Relaxed structures from a DFT study of BCl3 adsorbed on Si(100)-(2×1), with one Br on each dimer atom

They can include metastable forms and reference structures, such as a clean host or a free molecule. Learned potentials proposed many of the starting structures, and made any amorphous part.

A slab (BBr8Cl3H16Si56), relaxed in r2SCAN+rVV10 with the first 32 atoms held:
84
Lattice="10.8715 0 0 0 10.8715 0 0 0 32" pbc="T T F"
H 0.806 0.806 5.004
H 6.24 0.804 5
H 1.912 1.912 5.004
H 7.349 1.914 5
H 3.524 3.524 5.004
H 8.958 3.522 5
H 4.63 4.63 5.004
H 10.067 4.632 5
H 0.804 6.24 5
H 6.242 6.242 5.004
H 1.914 7.349 5
H 7.348 7.348 5.004
H 3.522 8.958 5
H 8.959 8.959 5.004
H 4.632 10.067 5
H 10.066 10.066 5.004
Si 0 0 5.927
Si 5.436 0 5.927
Si 2.718 2.718 5.927
Si 8.154 2.718 5.927
Si 0 5.436 5.927
Si 5.436 5.436 5.927
Si 2.718 8.154 5.927
Si 8.154 8.154 5.927
Si 4.077 1.359 7.286
Si 9.513 1.359 7.286
Si 1.359 4.077 7.286
Si 6.795 4.077 7.286
Si 4.077 6.795 7.286
Si 9.513 6.795 7.286
Si 1.359 9.513 7.286
Si 6.795 9.513 7.286
Si 8.132 0.022 8.641
Si 5.458 2.696 8.643
Si 10.851 2.739 8.644
Si 8.176 5.414 8.643
Si 2.696 5.458 8.641
Si 0.023 8.132 8.643
Si 5.414 8.176 8.643
Si 2.74 10.85 8.643
Si 1.36 1.359 9.925
Si 4.075 4.076 9.92
Si 6.795 6.795 9.921
Si 9.514 9.515 9.92
Si 6.796 1.358 10.077
Si 9.513 4.077 10.078
Si 1.361 6.794 10.077
Si 4.077 9.514 10.079
Si 0 0 11.247
Si 2.719 2.719 11.247
Si 5.433 5.436 11.239
Si 8.154 8.157 11.239
Si 5.436 0.001 11.476
Si 8.156 2.715 11.474
Si 0.003 5.434 11.474
Si 2.718 8.154 11.476
Si 9.58 1.294 12.73
Si 4.015 1.426 12.728
Si 1.425 4.011 12.73
Si 6.725 4.138 12.715
Si 4.144 6.729 12.724
Si 9.452 6.865 12.715
Si 6.861 9.446 12.724
Si 1.293 9.576 12.727
Si 2.219 0.5 13.934
Si 0.51 2.209 13.942
Si 4.931 3.227 13.94
Si 3.222 4.934 13.936
Si 7.653 5.937 13.909
Si 5.946 7.644 13.932
Si 10.364 8.659 13.939
Si 8.656 10.368 13.935
Br 8.129 0.018 16.029
Br 0.012 2.708 16.049
Br 5.444 2.732 16.044
Br 8.214 5.373 15.985
Br 2.704 5.462 16.031
Br 5.454 8.136 16.039
Br 10.857 8.145 16.043
Br 2.75 10.839 16.024
Cl 8.016 8.131 18.918
Cl 5.978 5.918 19.147
B 7.631 6.458 19.193
Cl 8.906 5.32 19.537

A slab (BBr8Cl3H16Si56), relaxed in r2SCAN+rVV10 with the first 32 atoms held:
84
Lattice="10.8715 0 0 0 10.8715 0 0 0 32" pbc="T T F"
H 0.806 0.806 5.004
H 6.24 0.804 5
H 1.912 1.912 5.004
H 7.349 1.914 5
H 3.524 3.524 5.004
H 8.958 3.522 5
H 4.63 4.63 5.004
H 10.067 4.632 5
H 0.804 6.24 5
H 6.242 6.242 5.004
H 1.914 7.349 5
H 7.348 7.348 5.004
H 3.522 8.958 5
H 8.959 8.959 5.004
H 4.632 10.067 5
H 10.066 10.066 5.004
Si 0 0 5.927
Si 5.436 0 5.927
Si 2.718 2.718 5.927
Si 8.154 2.718 5.927
Si 0 5.436 5.927
Si 5.436 5.436 5.927
Si 2.718 8.154 5.927
Si 8.154 8.154 5.927
Si 4.077 1.359 7.286
Si 9.513 1.359 7.286
Si 1.359 4.077 7.286
Si 6.795 4.077 7.286
Si 4.077 6.795 7.286
Si 9.513 6.795 7.286
Si 1.359 9.513 7.286
Si 6.795 9.513 7.286
Si 8.133 0.022 8.644
Si 5.458 2.696 8.643
Si 10.85 2.74 8.643
Si 8.176 5.414 8.641
Si 2.696 5.458 8.643
Si 0.021 8.133 8.644
Si 5.414 8.176 8.643
Si 2.74 10.85 8.641
Si 1.358 1.356 9.92
Si 4.077 4.077 9.92
Si 6.798 6.796 9.92
Si 9.513 9.513 9.925
Si 6.796 1.359 10.079
Si 9.511 4.078 10.077
Si 1.359 6.795 10.078
Si 4.076 9.514 10.077
Si 0.001 0.001 11.248
Si 2.718 2.715 11.239
Si 5.439 5.437 11.238
Si 8.154 8.153 11.247
Si 5.436 0 11.476
Si 8.154 2.719 11.476
Si 10.869 5.438 11.474
Si 2.716 8.157 11.474
Si 9.58 1.296 12.728
Si 4.011 1.425 12.723
Si 1.42 4.007 12.715
Si 6.729 4.144 12.723
Si 4.147 6.733 12.715
Si 9.448 6.862 12.731
Si 6.858 9.446 12.728
Si 1.293 9.578 12.731
Si 2.216 0.505 13.937
Si 0.508 2.214 13.94
Si 4.927 3.227 13.93
Si 3.219 4.935 13.908
Si 7.649 5.938 13.936
Si 5.94 7.646 13.939
Si 10.363 8.663 13.942
Si 8.653 10.372 13.934
Br 8.122 0.031 16.024
Br 0.015 2.728 16.043
Br 5.422 2.734 16.036
Br 8.166 5.412 16.032
Br 2.654 5.499 15.983
Br 5.426 8.139 16.043
Br 10.86 8.166 16.05
Br 2.743 10.86 16.032
Cl 3.093 3.018 19.043
Cl 5.187 5.192 18.992
B 3.532 4.694 19.189
Cl 2.308 5.881 19.558

A slab (BBr8Cl3H16Si56), relaxed in r2SCAN+rVV10 with the first 32 atoms held:
84
Lattice="10.8715 0 0 0 10.8715 0 0 0 32" pbc="T T F"
H 0.806 0.806 5.004
H 6.24 0.804 5
H 1.912 1.912 5.004
H 7.349 1.914 5
H 3.524 3.524 5.004
H 8.958 3.522 5
H 4.63 4.63 5.004
H 10.067 4.632 5
H 0.804 6.24 5
H 6.242 6.242 5.004
H 1.914 7.349 5
H 7.348 7.348 5.004
H 3.522 8.958 5
H 8.959 8.959 5.004
H 4.632 10.067 5
H 10.066 10.066 5.004
Si 0 0 5.927
Si 5.436 0 5.927
Si 2.718 2.718 5.927
Si 8.154 2.718 5.927
Si 0 5.436 5.927
Si 5.436 5.436 5.927
Si 2.718 8.154 5.927
Si 8.154 8.154 5.927
Si 4.077 1.359 7.286
Si 9.513 1.359 7.286
Si 1.359 4.077 7.286
Si 6.795 4.077 7.286
Si 4.077 6.795 7.286
Si 9.513 6.795 7.286
Si 1.359 9.513 7.286
Si 6.795 9.513 7.286
Si 8.132 0.022 8.643
Si 5.458 2.696 8.643
Si 10.85 2.74 8.644
Si 8.176 5.414 8.641
Si 2.696 5.458 8.642
Si 0.022 8.133 8.644
Si 5.414 8.176 8.644
Si 2.74 10.85 8.641
Si 1.359 1.357 9.921
Si 4.077 4.077 9.921
Si 6.797 6.795 9.921
Si 9.512 9.514 9.924
Si 6.796 1.358 10.079
Si 9.51 4.078 10.078
Si 1.36 6.795 10.077
Si 4.076 9.515 10.078
Si 0.001 0 11.246
Si 2.719 2.715 11.241
Si 5.439 5.435 11.24
Si 8.154 8.155 11.245
Si 5.436 0.001 11.477
Si 8.153 2.718 11.477
Si 10.869 5.437 11.473
Si 2.717 8.157 11.474
Si 9.58 1.296 12.727
Si 4.013 1.427 12.728
Si 1.419 4.006 12.716
Si 6.727 4.141 12.727
Si 4.147 6.734 12.716
Si 9.449 6.864 12.727
Si 6.857 9.445 12.726
Si 1.292 9.577 12.729
Si 2.218 0.501 13.935
Si 0.51 2.21 13.94
Si 4.923 3.231 13.94
Si 3.216 4.937 13.909
Si 7.653 5.938 13.93
Si 5.942 7.645 13.94
Si 10.361 8.665 13.943
Si 8.652 10.373 13.932
Br 8.109 0.039 16.018
Br 0.016 2.715 16.046
Br 8.195 5.404 16.017
Br 2.648 5.496 15.984
Br 5.431 8.132 16.045
Br 2.751 10.846 16.027
Br 5.401 2.759 16.058
Br 10.858 8.173 16.052
Cl 5.732 5.48 18.892
B 4.021 5.461 19.192
Cl 3.139 6.963 19.287
Cl 3.189 3.95 19.419

A slab (BBr8Cl3H16Si56), relaxed in r2SCAN+rVV10 with the first 32 atoms held:
84
Lattice="10.8715 0 0 0 10.8715 0 0 0 32" pbc="T T F"
H 0.806 0.806 5.004
H 6.24 0.804 5
H 1.912 1.912 5.004
H 7.349 1.914 5
H 3.524 3.524 5.004
H 8.958 3.522 5
H 4.63 4.63 5.004
H 10.067 4.632 5
H 0.804 6.24 5
H 6.242 6.242 5.004
H 1.914 7.349 5
H 7.348 7.348 5.004
H 3.522 8.958 5
H 8.959 8.959 5.004
H 4.632 10.067 5
H 10.066 10.066 5.004
Si 0 0 5.927
Si 5.436 0 5.927
Si 2.718 2.718 5.927
Si 8.154 2.718 5.927
Si 0 5.436 5.927
Si 5.436 5.436 5.927
Si 2.718 8.154 5.927
Si 8.154 8.154 5.927
Si 4.077 1.359 7.286
Si 9.513 1.359 7.286
Si 1.359 4.077 7.286
Si 6.795 4.077 7.286
Si 4.077 6.795 7.286
Si 9.513 6.795 7.286
Si 1.359 9.513 7.286
Si 6.795 9.513 7.286
Si 8.132 0.022 8.643
Si 5.459 2.695 8.643
Si 10.85 2.74 8.644
Si 8.176 5.414 8.641
Si 2.697 5.457 8.643
Si 0.022 8.132 8.643
Si 5.414 8.176 8.644
Si 2.74 10.85 8.641
Si 1.36 1.357 9.921
Si 4.078 4.077 9.921
Si 6.798 6.795 9.921
Si 9.512 9.513 9.923
Si 6.796 1.358 10.079
Si 9.511 4.078 10.078
Si 1.359 6.794 10.077
Si 4.076 9.515 10.077
Si 0 -0.001 11.245
Si 2.72 2.715 11.241
Si 5.44 5.434 11.241
Si 8.154 8.153 11.246
Si 5.436 0 11.477
Si 8.154 2.718 11.477
Si 10.869 5.437 11.473
Si 2.717 8.156 11.473
Si 9.58 1.295 12.726
Si 4.013 1.426 12.727
Si 1.42 4.006 12.715
Si 6.728 4.14 12.729
Si 4.147 6.733 12.715
Si 9.449 6.861 12.729
Si 6.859 9.444 12.727
Si 1.29 9.575 12.727
Si 2.216 0.501 13.93
Si 0.509 2.211 13.938
Si 4.924 3.229 13.94
Si 3.217 4.937 13.909
Si 7.653 5.935 13.936
Si 5.944 7.643 13.939
Si 10.362 8.662 13.943
Si 8.654 10.372 13.933
Br 8.119 0.044 16.019
Br 0.021 2.727 16.042
Br 8.177 5.404 16.029
Br 2.668 5.505 15.985
Br 5.439 8.144 16.043
Br 2.744 10.832 16.02
Br 5.394 2.749 16.057
Br 10.855 8.161 16.05
Cl 2.665 2.43 18.906
B 2.566 4.141 19.189
Cl 1.011 4.93 19.209
Cl 4.013 5.066 19.471
